First-principles data

With scalar-relativistic r2SCAN, we obtain for a two-atom system of uncharged La and Lu in free space (interaction energy as a fraction of the bare internuclear repulsion, lowest state identified) (remark: not checked against measurements) a screening function at an interatomic distance of 0.4 Å of 0.0583, a screening function at an interatomic distance of 0.45 Å of 0.0451, a screening function at an interatomic distance of 0.5 Å of 0.0356, a screening function at an interatomic distance of 0.6 Å of 0.0231, a screening function at an interatomic distance of 0.7 Å of 0.0153 and a screening function at an interatomic distance of 0.8 Å of 0.0103.

Calculations on the P21/c monoclinic phase of Hf₀.₅Zr₀.₅O₂ with Al dopants at 12.5% of cation sites and charge-neutralizing O vacancies at 3.12% of sites (Hf₁₄Zr₁₄Al₄O₆₂ SQS supercell, one configuration, matched to the polar phase's (111) plane at +2% biaxial strain, own lowest-energy orientation) with r2SCAN+rVV10 (remark: not checked against measurements) yield a shortest pseudocubic lattice parameter of 4.900 angstrom, a length of the middle pseudocubic axis of 5.100 angstrom and a longest pseudocubic lattice parameter of 5.311 angstrom.

Calculations on the model's 14 Hf atoms bonded to six O in the amorphous HfO2 in a stack of amorphous HfO2 between TiN(001) electrodes with 5.2 more O per nm² with PBEsol on r2SCAN geometries (remark: atoms' shifts narrowly missed their lab check; one small model of the interface; the stack has a lower, rebuilt form; the shift's zero is unsure by a few tenths of an eV; the frozen core made Hf's shifts 21% too large in test molecules) yield an avg. initial-state Hf 4f BE shift vs. the mean BE in a-HfO₂, 3–5.5 Å from the metal of -0.19 eV, a min. initial-state Hf 4f BE shift vs. the mean BE in a-HfO₂, 3–5.5 Å from the metal of -0.55 eV and a maximum initial-state contribution to the Hf 4f binding-energy shift, measured from the mean line 3 to 5.5 Å into the amorphous HfO₂ from the metal of 0.23 eV.

With ωB97M-V//ωB97X-D3(BJ), we obtain for gaseous C8H9 (SMILES C[CH]c1ccccc1) (remark: not checked against measurements) an adiabatic EA of 0.75 eV.

Calculations on e + SbHCl₂ → H + SbCl₂+ + 2e (dissociative ionization, gas phase) with ωB97M-V//ωB97X-D3(BJ) (remark: not checked against measurements) yield a minimum energy thermochemically required for the reaction at 0 K of 10.90 eV.

Calculations on heavily silicon-doped InP (F-43m, 1.2×10²¹ dopant atoms/cm³ on 6.25% of the phosphorus sites) (ordered doping with neutral centers, lattice parameters constrained to undoped r2SCAN+rVV10 values, excluding spin-orbit coupling) with DFT (r2SCAN) (remark: not checked against measurements) yield a height of the valence-band maximum (VBM) above the Fermi energy of 0.227 eV and an energy difference between the conduction band edge and the Fermi level (E_c − E_F) of 1.240 eV.

With r2SCAN+rVV10, we obtain for a surface Mo atom (bonded to 10 Mo, and to O of the adsorbate; level with the adsorbate-free surface's top heavy atom; one of 3 alike) beside intact adsorbed tBuCOOH on bare Mo(110) (coverage 0.89 per nm²) a min. Mo-Mo bond distance of 2.64 angstrom, a length of the longest molybdenum–molybdenum bond of 3.17 angstrom and an interatomic distance of the Mo-O bond (substrate to adsorbate) of 2.19 angstrom.

Calculations on CH₃C-covered Ni-terminated δ-Ni₂Si(100), indexed with b < a < c (in-plane cell area 1.05 nm²) with rev-vdW-DF2 (remark: the surface itself rearranges; lies above a mixture of thinner and denser layers in rev-vdW-DF2) yield a WF at 5.7 per nm² of 3.69 eV and an adsorbate Bader charge, averaged over the adlayer, at 5.7 adsorbates/nm² of -0.93 e.

With DFT (r2SCAN), we obtain for S substituting for O (S_O) in m-hafnium(IV) oxide (charge 0, at a 3-fold site of O, C1 symmetry, atom: the defect's S, with 3 Hf and 5 O as neighbours) an on-site force constant along the stiffest axis (all other atoms fixed) of 32.1 eV/Å², an intermediate principal value of the onsite force-constant tensor Φ_ii (all other atoms clamped) of 12.8 eV/Å² and a smallest eigenvalue of the on-site force-constant matrix with all other atoms held fixed of 6.46 eV/Å².

Calculations on the gas-phase reaction GaH2(hmds) → GaH2 + hmds (hmds: bis(trimethylsilyl)amido) with ωB97M(2)//PBE0-D3(BJ) (remark: not checked against measurements) yield a DH_298 (bond dissociation enthalpy) of 413.4 kJ/mol.

With transition-state theory on HSE06-D3(BJ)//r2SCAN+rVV10, we obtain for the reaction O-H* + HfCp2Me2 → O-Hf(C5H5)2Me* + CH4 (HfCp2Me2 = bis(cyclopentadienyl)dimethylhafnium) on amorphous TiO₂ with 4.1 OH/nm² (1.46 nm² supercell, gas pressure 10 Pa) (remark: r2SCAN+rVV10 missed its lab check on sticking probabilities; one patch of a glass that a learned potential made) a log10 of the net rate per site in s⁻¹ at 150 °C, ignoring competing reactions of 4.1, a log10 of the net rate per site in s⁻¹ at 250 °C, ignoring competing reactions of 4.1, a log10 of the net rate per site in s⁻¹ at 350 °C, ignoring competing reactions of 4.0 and a log10 of the net rate per site in s⁻¹ at 450 °C, ignoring competing reactions of 3.8.

With DFT (r2SCAN), we obtain for Sb substituting for Si at the coincidence interface of Si-terminated CoSi2(111) with N-terminated WC-type TaN(0001) (substituting for Si 2.3 Å from the interface plane, one solute atom per 0.86 nm², matched at 7:12 surface cells, rotated by 10.9°, TaN strained by -2.2% and -2.2%) (remark: not checked against measurements; an idealized interface, with no sites tried inside the TaN; a lower structure may exist; the clean interface may be only metastable) an E_seg relative to a substitutional site in bulk CoSi₂ (negative if bound) of -0.10 eV.